When Sc2BiSe (space group R-3m, no. 166) is calculated with r²SCAN, the magnetic moment is 0.00 μB per atom. When Sr2GeNbO6 (space group Fm-3m, no. 225) is calculated with r²SCAN, the magnetic moment is 0.00 μB per atom. We ran r²SCAN on Pd4Au3In (space group P4/mmm, no. 123) and found that its magnetic moment is 0.00 μB per atom. When Bi3Ga2IrO9 (space group P-1, no. 2) is calculated with HSE06+D3, the magnetic moment is 0.00 μB per atom. When ScAl7O12 (space group R3c) is calculated with r²SCAN, the magnetic moment is 0.00 μB per atom. When LiMg2Pd (space group Fm-3m, no. 225) is calculated with r²SCAN, the magnetic moment is 0.00 μB per atom. We ran r²SCAN on UCo2AsN (space group Cmcm) and found that its magnetic moment is 0.00 μB per atom. When Mg2Ge3O8 (space group P4_332, no. 212) is calculated with HSE06, the magnetic moment is 0.00 μB per atom. We ran r2SCAN+rVV10 on BaSb2P (space group C2/m, no. 12) and found that its magnetic moment is 0.00 μB per atom. We ran r²SCAN on GaAl3Ge2SbAs3 (space group R3m) and found that its magnetic moment is 0.00 μB per atom. We ran r²SCAN on Zr2TiNi2 (space group Pnnm, no. 58) and found that its magnetic moment is 0.00 μB per atom. When Cd(OH)Cl (cadmium hydroxychloride) (space group P6_3mc, no. 186) is calculated with r2SCAN+rVV10, the magnetic moment is 0.00 μB per atom.